First-principles data

Calculations on O* on Mo(321) at an acac* precoverage of 1.8 nm⁻² (1.67 nm² cell, acac: acetylacetonate) with rev-vdW-DF2 (remark: the layer has a lower arrangement that the search missed) yield a shortest O-Mo distance (adsorbate O, surface Mo) of 1.88 Å.